First-principles data

Formula  Symmetry  Theory  Width of the hyperbolic region [eV]  Average interband dielectric loss factor ε″ over the 800–2500 nm band
Pd2MnAl  P4/mmm, no. 123  DFT-r2SCAN  0.08  39
Ca2NiCu2  Immm  DFT-r2SCAN  0.00  25
Rh6SiB3  P2_1/m, no. 11  DFT-r2SCAN  0.00  47
CaRuSi  P4/nmm, no. 129  DFT-r2SCAN  0.09  22
CaCo2P2  P-3m1, no. 164  DFT-r2SCAN  0.00  17
Cu3SeS  P63mc  DFT-r2SCAN  0.13  8.9
Hf2Ni2Pd  P4/mbm, no. 127  DFT-r2SCAN  0.00  45
Sr2Ca2Ag15  R-3m, no. 166  DFT-r2SCAN  0.00  36